Calculated properties

Q: What does LDA give for Al1 Co2 Zr1 (I4/mmm)?
A: The D(E) averaged from about 0.4 eV below to about 0.4 eV above E_F is 0.731 states/eV per atom, the spin polarization around the Fermi energy is 13.42 % and the largest atomic spin magnetic moment is 0.404 Bohr magnetons.

Task: estimate the rev-vdW-DF2 result for Zr6PtBiSb (P-6).
Answer: D(E) averaged from about 0.4 eV below to about 0.4 eV above E_F 0.777 states/eV per atom

Q: What does BLYP give for Hf1 Pt1 S5 Te1 Zr1 (Cm)?
A: The D(E) averaged from about 0.4 eV below to about 0.4 eV above E_F is 0.339 states/eV per atom.

Q: What does HSE06 give for Co1 Fe1 Ga1 Rh1 (Pmmm)?
A: The D(E) averaged from about 0.4 eV below to about 0.4 eV above E_F is 0.186 states/eV per atom, the spin polarization around the Fermi energy is 39.71 %, the frequency of the highest optical mode at Γ in the computed cell is 286.7 cm⁻¹, the largest atomic spin magnetic moment is 3.481 Bohr magnetons and the mixing enthalpy with respect to P4/mmm Co2FeGa and P4/mmm Rh2FeGa is -38.04 meV/atom.